- Ga segregant at the coincidence interface between Mo(110) and β-Si3N4(0001), substitution at the most open Mo site, coverage one solute per 1.05 nm², 15 and 2 surface cells matched, relative rotation 19.5°, Si3N4 strained 3.6% and 1.5%: r2SCAN (remark: not checked against measurements; an idealized interface, with no sites tried inside the Si3N4) segregation energy from a substitutional site in bulk Mo (negative if bound) -0.65 eV
- a-In-Ga-O (cation ratio In:Ga = 1:1), In atom (bonded to 6 O; 3.76 Å from the defect) at interstitial H (charge +1; as a hydroxyl; nearest metals Ga at 2.5 Å, In at 2.7 Å, In at 2.7 Å, Ga at 2.8 Å and In at 3.1 Å): r2SCAN (remark: not checked against measurements; a learned potential made the glass; without the cell's charged background, about 0.2 eV higher per unit of positive charge; with the core hole its sign may differ) initial-state In 1s binding-energy shift (relative to its element's mean in the defect-free film) -0.05 eV, initial-state In 1s binding-energy shift (relative to the same atom without the defect) -0.03 eV
- amorphous In-Zn oxide (In:Zn = 1:5), In atom (bonded to 5 O; 3.08 Å from the defect) at an O vacancy holding two H (charge 0; as two H on metals; the missing O was bonded to 4 Zn; nearest metals Zn at 1.7 Å, Zn at 2.0 Å, Zn at 2.1 Å, Zn at 2.6 Å and In at 3.1 Å): LAK on r2SCAN geometries (remark: such values missed their lab check, which had only other elements; a learned potential made the glass) quadrupole coupling C_Q of ¹¹⁵In -187 MHz
- wurtzite aluminum nitride [P63mc], Sc-Si pair (Sc_Al–Si_Al), charge 0, spin 1/2, about C1 symmetry, nucleus: Al with 4 N at 1.87 to 1.90 Å, 5.29 Å from the atom with the most spin: r2SCAN on HSE06 geometries (remark: the isotropic part lacks core polarization) isotropic ²⁷Al hyperfine coupling a 27.9 MHz, axial ²⁷Al hyperfine coupling b (A∥ = a + 2b) 0.91 MHz
- β-silicon nitride [P63/m], Mg-Si pair (Mg_Si–Si_N), charge -1, on the N site with 3 Si at 1.73 Å, atom: N with 2 Si at 1.63 to 1.64 Å and 1 Mg at 1.94 Å, 1.9 Å from the defect: HSE06 ΔSCF on r2SCAN geometries (remark: such values missed their lab check) core-level N 1s binding-energy shift (relative to the same site in the perfect crystal) -2.41 eV, core-level N 1s binding-energy shift (relative to the mean over N's sites in the perfect crystal) -2.31 eV
- Ni_3 on clean Si(100)-p(2×2) with buckled dimers, most stable structure that is 3D or stands on the surface: r2SCAN+rVV10 (remark: an atom lies within the surface; the lowest form lies wholly beneath the top layer) shortest Ni-Ni distance within the cluster 2.52 Å, shortest distance to a surface Si atom 2.25 Å, net Bader charge on the cluster -0.66 e, net Hirshfeld spin moment on the cluster 0.0 μB, adhesion energy against the free cluster frozen in this shape (positive if bound) 10.08 eV
- the transition state of the gas-phase silylation Ta((CH3)3CN)(N(CH3)2)3 + SiHCl3 → Ta((CH3)3CN)(N(CH3)2)2(SiCl3) + HN(CH3)2, singlet path, step 1 of 2: ωB97X-D3(BJ) Ta-N distance (bond that the reaction breaks) 2.11 Å, Ta-N Mayer bond order (bond that the reaction breaks) 0.70, H-Si distance (bond that the reaction breaks) 1.83 Å, H-Si Mayer bond order (bond that the reaction breaks) 0.77, Ta-Si distance (bond that the reaction forms) 4.39 Å, Ta-Si Mayer bond order (bond that the reaction forms) 0.04
- gaseous Sb(vinyl)3, name: trivinylantimony: binary-encounter-Bethe (BEB) theory on G0W0 levels//ωB97X-D3(BJ) (remark: not checked against measurements) electron-impact ionization rate coefficient (Maxwellian electrons, kT = 2 eV) 8.7e-16 m³/s, electron-impact ionization rate coefficient (Maxwellian electrons, kT = 3 eV) 6.1e-15 m³/s, electron-impact ionization rate coefficient (Maxwellian electrons, kT = 5 eV) 3.5e-14 m³/s, electron-impact ionization rate coefficient (Maxwellian electrons, kT = 10 eV) 1.6e-13 m³/s
- substrate-free cubic CeO2 film (Fm-3m fluorite phase, (111) orientation, 5 cation layers), HF uptake: 3 per 51 Å² per face: r2SCAN+rVV10 (remark: not checked against measurements) mean cation Bader charge in cation layer 1 (counted from the surface, mean of both faces) 2.43 e, mean cation Bader charge in cation layer 2 (counted from the surface, mean of both faces) 2.39 e, mean cation Bader charge in cation layer 3 (counted from the surface, mean of both faces) 2.39 e
- missing O atom near the interface of amorphous Al2O3 with amorphous SiO2, 0.5 Å from interface 1 on the amorphous SiO2 side: TASK (remark: one site in one model; a metastable level in HSE06; a lower state of another sort isn't counted; the same calculation in HSE06 missed its lab check) transition level above valence band of amorphous Al2O3 (+2/+1) 1.70 eV
- zinc-blende GaAs [F-43m], Se on As's site next to a vacancy of As, net spin 1 μB at charge -1 and 0 μB at charge -2, in a metastable form at charge -1: DD-r2SCAN (remark: one charge is never the lowest (negative U); the same atoms are lower as another defect; it has rearranged away from the named sites; such values missed their lab check) relaxation energy (charge -1, from the geometry of charge -2) 0.10 eV, Huang Rhys factor (charge -1, from the geometry of charge -2) 6.2, effective phonon energy (charge -1, along the -1/-2 configuration coordinate) 15 meV, relaxation energy (charge -2, from the geometry of charge -1) 0.14 eV, Huang Rhys factor (charge -2, from the geometry of charge -1) 7.6, effective phonon energy (charge -2, along the -1/-2 configuration coordinate) 18 meV
- interstitial H in amorphous In-Ga-Sn-Zn oxide (In:Ga:Sn:Zn = 2:1:1:2), mean across samples: HSE06 (remark: a learned potential made the glass; not checked against measurements; the RPA puts such levels lower in energy) transition level below conduction band (+1/-1, between each charge's most stable site, counting only the hydride at -1) -1.11 eV
- wurtzite-structure GaN containing 16.7 at.% magnesium and 16.7 at.% zirconium relative to total cations, film orientation (0001), 0% biaxial strain, single quasi-random Ga32Mg8Zr8N48 supercell, lowest unconstrained path located for switching 48 formula units: r2SCAN+rVV10 (remark: not checked against measurements) switching barrier 90.4 meV per formula unit
- substitutional C at the S site in a freestanding 2H-MoS2 monolayer under a tensile biaxial strain of 4%: HSE06 most stable charge with Fermi level in mid gap 0.00 e, only stable charge 0.00 e
- individual F atom on the (0001) surface of Zr: PBEsol (remark: not checked against measurements) adsorption energy from the free atom (negative if bound) -6.777 eV
- amorphous Ga-Zn oxide (Ga:Zn = 1:2), O atom (bonded to 1 Ga and 3 Zn; 2.94 Å from the defect) at an O vacancy holding two H (charge +2; as one H on metal and a hydroxyl; the missing O was bonded to 1 Ga and 3 Zn; nearest metals Zn at 1.7 Å, Zn at 2.0 Å, Zn at 2.9 Å, Ga at 3.0 Å and Zn at 3.1 Å): r2SCAN (remark: not checked against measurements; a learned potential made the glass; includes a lasting rearrangement of the glass; without the cell's charged background, about 0.2 eV higher per unit of positive charge; with the core hole its sign may differ) initial-state O 1s binding-energy shift (relative to its element's mean in the defect-free film) 0.43 eV, initial-state O 1s binding-energy shift (relative to the same atom without the defect) 0.29 eV
- Ga dangling bond with two Sb and one O back-bond near the Al2O3/Ga-terminated GaSb(001) interface, 0.2 Å into the GaSb from interface 1, the upper cation-terminated (001) face of GaSb against Al2O3, total charge 0, reaction: Ga• + HF → Ga-F + H: RPBE (remark: one path at one site in one model; the released atom ends up bonded, not free; an end point may not be fully relaxed; the path dips below its start; the reactants have a lower arrangement; not checked against measurements) energy of the initial state relative to the neutral dangling bond alone and HF in the gas 0.41 eV
- monoclinic gallium oxide, N-S pair (N_O–S_O), charge 0, spin 1/2, on the O site with 3 Ga at a mean 1.91 Å and the O site with 3 Ga at a mean 1.87 Å, about C1 symmetry, nucleus: Ga with 3 O at 1.84 to 1.87 Å and 1 N at 1.89 Å, 1.89 Å from the atom with the most spin: r2SCAN on HSE06 geometries (remark: this charge is never the stable one; the isotropic part lacks core polarization; in a test radical the isotropic part was over 25% off the all-electron value) isotropic ⁶⁹Ga hyperfine coupling a -125 MHz, axial ⁶⁹Ga hyperfine coupling b (A∥ = a + 2b) 3.16 MHz
- a-Ga-Zn-O (cation ratio Ga:Zn = 2:1), O atom (bonded to 3 Ga; 3.65 Å from the defect) at interstitial H (charge -1; as a hydroxyl; nearest metals Ga at 2.4 Å, Zn at 2.6 Å, Zn at 2.7 Å, Zn at 3.1 Å and Ga at 3.2 Å): LAK on r2SCAN geometries (remark: such values missed their lab check; a learned potential made the glass; metals trap two of the electrons) quadrupole coupling C_Q of ¹⁷O 4.65 MHz
- elementary step CH2CO* → CH2* + CO* on RuAl(110) with mixed Al/Ru termination: harmonic transition-state theory on optB88-vdW//rev-vdW-DF2 (remark: the same calculation in rev-vdW-DF2 missed its lab check on barriers; the saddle is mainly another motion than the bond's breaking) log10 of the forward rate constant in s⁻¹ (200 °C) 6.5, log10 of the forward rate constant in s⁻¹ (300 °C) 7.7, log10 of the forward rate constant in s⁻¹ (400 °C) 8.5, log10 of the backward rate constant in s⁻¹ (300 °C, per site at unit coverages) 0.5, log10 of the reaction probability per collision from the gas (300 °C) 0.0
- As substituting for Si at the (114)[1-10] symmetric tilt grain boundary in C11b WSi2, substituting for Si 0.7 Å from the boundary plane, one solute atom per 0.82 nm²: r2SCAN (remark: not checked against measurements) segregation energy from a substitutional site in bulk WSi2 (negative if bound) -0.14 eV
- monoclinic hafnium oxide, Ti-H pair (Ti_Hf–H_i), spin magnetic moments of 1 and 2 μB in charge states -2 and -3, respectively: HSE06 (remark: the pair isn't bound at some charges; from an extrapolated curve; such barriers missed their lab check, and real ones can be far lower) Marcus capture barrier (electron capture at charge -2) 0.14 eV
- SrTiO3 (perovskite, 8 f.u. cell, 4 Na in place of Sr, 4 Ta in place of Ti), one special quasirandom structure, stress-free, space group P1, pseudo-cubic axes ordered a ≤ b ≤ c: PBEsol on r2SCAN+rVV10 geometries (remark: not checked against measurements) mean Born effective charge of Sr along a 2.44 e, mean Born effective charge of Sr along b 2.46 e, mean Born effective charge of Sr along c 2.59 e, mean Born effective charge of Na along a 1.13 e, mean Born effective charge of Na along b 1.14 e, mean Born effective charge of Na along c 1.12 e
- rutile germanium dioxide, Tc replacing Ge (Tc_Ge), spin magnetic moments of 1 and 2 μB in charge states +2 and +1, respectively: r2SCAN + one-dimensional multiphonon theory with HSE06 coupling (remark: such values missed their lab check badly, and real capture can be far faster) direct multiphonon capture cross-section at 300 K (hole capture at charge +1) 7.1e-21 cm²
- V_O–N complex near the Al2O3/GaN(0001) interface, 0.8 Å from the Ga-face GaN (0001) interface (interface 1) into the amorphous Al2O3: r2SCAN (remark: one site in one model; a lower structure may be missing; not checked against measurements) passivation reaction energy (negative if exothermic) exchanging atoms with N2 molecules (Fermi level at mid-gap of GaN) -0.28 eV, passivation reaction energy (negative if exothermic) from NH3, releasing 3/2 H2 (Fermi level at mid-gap of GaN) 0.71 eV
- α-cristobalite SiO2(101) with 4.9 single silanols per nm², band of the Si-O stretch of O bonded to Mg and Si (one mode per cell) at the reacting site after the step Mg-O-H* + Hf(NMe2)4 → Mg-O-Hf(NMe2)3* + HNMe2 (earlier: MgCp2 binds at O-H and loses Cp as CpH, then H2O replaces the grafted group's Cp with OH, releasing CpH), 1.6 nm² cell: PBEsol (remark: not checked against measurements; the product may have lower forms) infrared intensity (per cell, field normal to the surface) 180 km/mol
- HBr on Br-precovered Mo(321) (6.3 Br/nm²), slab cell with a surface area of 1.11 nm²: rev-vdW-DF2 (remark: this method missed its lab check on clean surfaces) adsorption energy (negative if bound) -0.21 eV
- amorphous indium tin zinc oxide (In:Sn:Zn = 1:1:1 in atomic ratio) with interstitial hydrogen, simulation cell of 150 atoms, sample ID 4: DD-PBE0 (remark: a learned potential made the glass; the activation energy is too high, to judge by measurements on In-Ga-Zn oxides) long-range migration barrier from the deepest site (charge +1) 1.29 eV
- aqueous [La(C6H6O7)(H2O)7]⁺, capped square antiprismatic, singlet, ligand bound by 2 carboxyl O, protonated at alcohol O and carboxyl O; ligand, in any protonation state: citrate: ωB97M-V/SMD//B3LYP-D4 with no outer waters lowest Wiberg bond order from La to the ligand's carboxyl O 0.31, highest Wiberg bond order from La to the ligand's carboxyl O 0.33, lowest Wiberg bond order from La to water 0.18, highest Wiberg bond order from La to water 0.25
- tetragonal strontium titanate, Na-Sc pair (Na_Sr–Sc_Ti), charge -1, spin 1/2, about C1 symmetry, nucleus: Sc with 6 O at 2.03 to 2.09 Å, part of the defect, 4.32 Å from the atom with the most spin: PBEsol on HSE06 geometries (remark: not checked against measurements; this charge is never the stable one; some of the distortion may be the host's own) quadrupole coupling eQVzz/h of ⁴⁵Sc 5.20 MHz
- cubic BN (F-43m) with Ge/(Ge+N) = 3.12% (2.7×10²¹ cm⁻³), without spin-orbit coupling, r2SCAN cell size and shape kept as before doping, periodically spaced neutral dopants, local point group 3m: LAK on r2SCAN geometries (remark: not checked against measurements; another form is close in energy, and other methods may prefer it) shift of the valence band edge on doping (aligned at the host's cores) -0.408 eV, spectral weight kept by the valence band edge 72 %, share of the valence band edge on Ge 3.4 %, spin splitting of the valence band edge (minority minus majority) 0.065 eV, shift of the conduction band edge on doping (aligned at the host's cores) 0.005 eV, spectral weight kept by the conduction band edge 95 %
- individual Re atom on the (111) surface of Al: r2SCAN+rVV10 (remark: this method missed its lab check on metal adatoms; functionals disagree on its spin; one such structure, met by chance) adsorption energy from the free atom, once it has entered or rearranged the surface -7.177 eV